First-principles data

strontium magnesium indium germanide SrMg$_2$InGe [I4mm], at 4.5 gigapascals
functional: GGA-PBEsol
N(E) within ~0.2 eV of E$_F$: 0.262 states/eV per atom

YGa [Cmcm], +2% uniaxial strain along [100]
functional: r²SCAN
N(E) within ~0.2 eV of E$_F$: 0.725 states/eV per atom
mean Fermi velocity ⟨v$_F$⟩: 3.135 10⁵ m/s
strain-induced change in total energy: 2.805 meV per atom
applied uniaxial stress (σ > 0 for tension): 1.833 GPa

rhenium cobalt germanide ReCo$_2$Ge [Fm-3m]
functional: PBEsol+SOC
N(E) within ~0.2 eV of E$_F$: 1.663 states/eV per atom
maximum spin magnetic moment on a single atom: 1.091 μ_B
maximum magnitude of the site-projected orbital moment: 0.106 μ_B

niobium aluminum nitride Nb$_2$AlN [P6$_3$/mmc], (10-10)-plane biaxial strain: -1.2%
functional: PBEsol+D3(BJ)-ATM
N(E) within ~0.2 eV of E$_F$: 0.273 states/eV per atom